[EDIP (force field)] 3C-CSi, (111) biaxial strain, ε∥ = +2%, ε⊥ = 0: strain energy = 14.50 meV/atom, mean in-plane stress (negative in compression) = 10.92 GPa
[DFT (r2SCAN)] HfSTe in No. 164, fixed MoSTe cell: D(E) averaged from about 0.2 eV below to about 0.2 eV above EF = 0.745 states/eV per atom
[SevenNet-l3i5+D3(BJ) (machine-learned potential)] O4SiSn in No. 4, -0.5% biaxial strain parallel to (010): V/N = 14.2 Å^3/atom
[PET-OMat-S (machine-learned potential)] Co4MoTi in No. 216: frequency of the lowest Γ-point optical mode (negative values denote imaginary frequencies) = -75.23 cm-1
[DFT-PBE] Sc3Mn3Ge2Si in P-62m: unit-cell edge length a = 6.604 Å, lattice parameter c = 3.840 Å
[DFT-PBEsol] AlLa2O6Sc in No. 123, under an applied pressure of 5 GPa: V/N = 11.6 Å^3/atom
[DFT (r2SCAN)] Ba3ZrTi2O9 in Pmm2 (remark: doubtful): hole effective mass (harmonic mean over directions) = 1.350 m0
[PBE+D3(BJ)] BiFIn2 in No. 129, -1.6% biaxial strain parallel to (001) (remark: doubtful): lattice parameter c = 12.38 Å, strain perpendicular to the (001) plane = 0.758 %